1. K5NpS6 [C2/m]: r²SCAN+rVV10 electron density of states mass 34 m_e, effective density of conduction states at 300 K 5e+21 per cm³, distance to the next conduction band 0.39 eV, hole mass 4.8 m_e, hole density of states mass 6.7 m_e, effective density of valence states at 300 K 4.3e+20 per cm³
2. CaVRh2 [P4/mmm]: DFT (r2SCAN) interband ε2 (3 eV) 20, interband ε2 (5 eV) 7.4
3. BaMnO4 [P212121]: r²SCAN+U mean Bader basin volume (Ba) 23.3 Å³, mean Bader basin volume (Mn) 7.3 Å³, mean Bader basin volume (O) 15.2 Å³
4. trigonal Sn6Ag3Li17 [P31m]: DFT (r2SCAN) states at the Fermi level 0.25 per eV per atom
5. Na2Cd2OsO6 [C2/m]: DFT (r2SCAN) formation energy -1.35 eV/atom
6. orthorhombic AlPtSr [Pbcm]: DFT (r2SCAN) formation energy -0.93 eV/atom
7. orthorhombic Cu2TlBr2Cl [Cmcm]: r²SCAN+rVV10 field gradient Vzz (Tl) 8.48 ×10²¹ V/m², field gradient's asymmetry (Tl) 0.02, field gradient Vzz (Cu) 2.73 ×10²¹ V/m², field gradient's asymmetry (Cu) 0.90, quadrupole coupling size (Cu) 14.5 MHz, highest NQR line (Cu) 8.19 MHz
8. Cr3CoPd12 [P4/mmm]: DFT (r2SCAN) mean Bader basin volume (Cr) 10.7 Å³, mean Bader basin volume (Co) 11.0 Å³, mean Bader basin volume (Pd) 15.9 Å³
9. tetragonal Ni4SrGe4 [I4/m]: DFT (r2SCAN) electrons per atom (filled shells, Ni 3d) 9.0, band centre from the Fermi level (filled shells, Ni 3d) -2.43 eV, electrons per atom (filled shells, Ge 4s) 1.5, band centre from the Fermi level (filled shells, Ge 4s) -9.41 eV, electrons per atom (filled shells, Ge 4p) 3.0, band centre from the Fermi level (filled shells, Ge 4p) -4.17 eV
10. monoclinic CaTeO3 [P2_1/c]: DFT (r2SCAN) elastic constant (C46) -2.5 GPa
11. monoclinic Cu2Sr3Si2 [C2/m]: DFT (r2SCAN) permittivity at 633 nm (ε1) 5.8, permittivity at 633 nm (ε2) 15
12. tetragonal PdNbTi [P4/nmm]: DFT (r2SCAN) volume 16.4 Å³/atom
13. orthorhombic PdCa3 [Cmcm]: DFT (r2SCAN) bulk modulus 26 GPa
14. hexagonal ordered ScTe0.5S0.5 [P6_3/mmc]: DFT (r2SCAN) mean interband ε2 from 800 to 2500 nm 29
15. rhombohedral YLaAsS [R3m]: r²SCAN+rVV10 electrons per atom (filled shells, La 5d) 2.1, electrons per atom (filled shells, La 4f) 0.2, band centre from the Fermi level (filled shells, La 4f) -2.46 eV, electrons per atom (filled shells, Y 4d) 2.0, electrons per atom (filled shells, As 4s) 1.5, band centre from the Fermi level (filled shells, As 4s) -10.91 eV
16. Ti4C2SbS [P-6m2]: DFT (r2SCAN) calculated band gap 0.00 eV
17. Sc16O15 [R-3m]: DFT (r2SCAN) plasma frequency 3.52 eV, rms Fermi velocity 3.32 ×10⁵ m/s, resistivity times mean free path 14.3 ×10⁻¹⁶ Ω m², lowest plasma frequency 3.49 eV, highest plasma frequency 3.54 eV, resistivity times mean free path along best axis 14.0 ×10⁻¹⁶ Ω m²
18. CaZnGa [Pnma]: DFT (r2SCAN) mean Bader basin volume (Ca) 14.3 Å³, mean Bader basin volume (Zn) 21.9 Å³, mean Bader basin volume (Ga) 25.8 Å³
19. tetragonal Ba8Sb5Cl [I-4]: r²SCAN+rVV10 hole mass (in the ab plane) 0.71 m_e, hole mass (along c) 0.93 m_e
20. monoclinic Mg3Ca7 [C2/m]: DFT (r2SCAN) elastic constant (C11) 38.2 GPa, elastic constant (C12) 18.3 GPa, elastic constant (C13) 10.4 GPa, elastic constant (C22) 33.8 GPa, elastic constant (C23) 11.9 GPa, elastic constant (C33) 37.4 GPa
21. cubic GaRuCoGe [F-43m]: DFT (r2SCAN) mean Bader charge (Co) -0.04 e, mean Bader charge (Ru) -0.68 e, mean Bader charge (Ga) 0.51 e, mean Bader charge (Ge) 0.21 e
22. orthorhombic MnBiBa2S5 [Cmc2_1]: r²SCAN+rVV10 volume 26.4 Å³/atom
23. trigonal PtEuSbO6 [P-31c]: hybrid DFT (HSE06) calculated band gap 2.21 eV
24. triclinic C8H14S4 [P-1]: r²SCAN+rVV10 electron effective mass 2.90 m_e